First-principles data

amorphous SiO2 with a surface OH density of 4.1 nm⁻², band of the bend of OH bonded to Si (the lower in wavenumber of 2 such; 2 modes per cell) at the reacting site after the step O-H* + SiMe3(NEt2) → O-SiMe2(NEt2)* + CH4, 1.5 nm² supercell by r2SCAN+rVV10 (remark: such values missed their lab check in r2SCAN+rVV10; one small patch, and a learned potential made the glass; the product may have lower forms) -> harmonic freq. (intensity-weighted avg.) 1077 1/cm